Computed values

PET-OMat-S (machine-learned potential) gives RbRhSe2 (R-3m) a heat of formation of -0.68 eV per atom. rev-vdW-DF2 predicts that Ta2NbWMo2 (Cmmm, #65) has a density of states N(E) averaged over approximately EF ± 0.2 eV of 0.645 states/eV per atom. HSE06 predicts that SrV2O6 (C2/m, #12) has a calculated band gap of 4.63 eV. rev-vdW-DF2 gives LaSc2Ga3 (P4/mmm) (-1.6% biaxial strain in the (001) plane) a density of states N(E) averaged over approximately EF ± 0.2 eV of 0.514 states/eV per atom, a strain-induced change in total energy of 3.491 meV per atom and a mean biaxial stress (tension positive) of -1.539 GPa.